{"compound": "MgCdZn2Se4", "space_group": "I-42m", "system": "Al on Zn's site, in the growth that favours it most", "method": "r2SCAN+rVV10 with HSE06 band edges", "defect formation energy at the valence band maximum (q = +1) [eV]": -1.56, "defect formation energy at the valence band maximum (q = 0) [eV]": 0.84}